Simulation summary

At the revPBE level, WVTa<sub>2</sub>C<sub>2</sub> in P3m1, #156 shows a density of states within about 0.2 eV of the Fermi level of 0.421 states/eV per atom. Experimentally, AlP (F-43m) has a band gap of 2.45 eV (zincblende, 298 K, indirect). According to GW (G0W0@PBE), zinc-blende AlP in F-43m has a calculated band gap of 2.36 eV. According to LDA, In<sub>2</sub>CuRh in P4/mmm, #123 (remark: doubtful: it includes the strain energy of another functional's geometry) has a formation energy of -0.17 eV per atom. According to PBEsol, Pb2TeS in P4/mmm (remark: doubtful: the cell and its end members may not have kept one structure) has an energy of mixing from PbTe and PbS in the Fm-3m structure of 85.83 meV/atom.